Computed values

crystal  space group  theory  result
SrAg2SnSe3S  #1  r2SCAN+rVV10  hole mass mh at 20 degrees from [101] 0.27 m_0; hole mass mh at 20 degrees from [110] 0.31 m_0; hole mass mh at 3 degrees from [011] 0.92 m_0
MgZnNI  #62  r²SCAN  mh* along a 1.2 m_0; mh* along c 2.0 m_0; hole eff. mass (b direction) 4.1 m_0
CsMnCl3·2H2O  Pcca  r2SCAN+U  hole eff. mass (b direction) 7.1 m_0
SrYAgS3  #12  r²SCAN  hole eff. mass (b direction) 0.33 m_0; mh* along c 0.69 m_0; mh* (⊥ bc plane) 29 m_0
MnSe  R-3m  r²SCAN  in-plane (ab) hole effective mass 0.43 m_0; mh* along c 0.67 m_0
Ag2CoMnCl6  #146  r2SCAN+U  in-plane (ab) hole effective mass 2.8 m_0; mh* along c 9.5 m_0
C24H28B2N16O2Sr  P-1  r2SCAN+rVV10  mh* (6° from a) 2.9 m_0; hole effective mass at 18° from the normal to the ac plane 4.9 m_0; hole effective mass mh* at 3° from the (001) normal 24 m_0
Na4Ti5O12  #12  r²SCAN  mh* (5° from a) 1.8 m_0; hole eff. mass (b direction) 5.2 m_0; hole effective mass mh* at 5° from the (001) normal 18 m_0
Zn2(OH)3Cl  #62  r²SCAN  hole eff. mass (b direction) 1.6 m_0; mh* along c 3.3 m_0; mh* along a 7.9 m_0
VPO4  #62  r2SCAN+U  mh* along c 33 m_0; hole eff. mass (b direction) 36 m_0
LiMo3O8  #12  r2SCAN+U  mh* along a 3.8 m_0; hole eff. mass (b direction) 7.8 m_0
LiMn(SO4)F  #2  r2SCAN+U  hole eff. mass (6° from c) 12 m_0; effective hole mass along a direction tilted 6° from the normal to the b–c plane 41 m_0
(C4H6O6)(C4H4N2)  #1  r2SCAN+rVV10  mh* (2° from a) 10 m_0
Cs3NaBe2Cl8  #164  r2SCAN+rVV10  in-plane (ab) hole effective mass 16 m_0; mh* along c 4.3 m_0
NaNpTiO5  #15  r²SCAN  effective hole mass along a direction tilted 13° from the normal to the b–c plane 6.6 m_0; hole eff. mass (13° from c) 12 m_0; hole eff. mass (b direction) 20 m_0
C14H11IN2S  #2  r2SCAN+rVV10  effective hole mass along a direction tilted 6° from the normal to the b–c plane 1.7 m_0; hole effective mass at 21° from the b axis 3.8 m_0; hole eff. mass (18° from c) 11 m_0
Na6H5F  C2/m  r²SCAN  hole eff. mass (b direction) 1.6 m_0; hole mass mh at 3 degrees from [10−1] 2.0 m_0; hole mass mh at 3 degrees from [101] 2.3 m_0
K(H2S)(SH)  #36  r2SCAN+rVV10  mh* along c 1.7 m_0; mh* along a 3.2 m_0
RbMg4BiSb2  P4/mmm  r2SCAN+rVV10  in-plane (ab) hole effective mass 1.1 m_0; mh* along c 0.35 m_0
ScSb3S6  #11  r2SCAN+rVV10  hole eff. mass (b direction) 0.71 m_0; hole mass mh at 4 degrees from [10−1] 0.82 m_0; hole mass mh at 2 degrees from [101] 2.3 m_0
C14H13N3O2  #2  r2SCAN+rVV10  mh* (4° from a) 9.1 m_0; hole mass mh at 4 degrees from [1−1−1] 23 m_0
CaGa2Se4  #66  r2SCAN+rVV10  hole eff. mass (b direction) 0.41 m_0; mh* along c 0.91 m_0; mh* along a 1.1 m_0
AgMoBrCl6  #1  r2SCAN+rVV10  hole effective mass mh* at 15° from the (001) normal 1.4 m_0; mh* (20° from a) 3.5 m_0; hole mass mh at 20 degrees from [1−10] 5.3 m_0
Sr2YbNbO6  P21/c  r²SCAN  hole eff. mass (b direction) 7.1 m_0; hole effective mass mh* at 7° from the (001) normal 45 m_0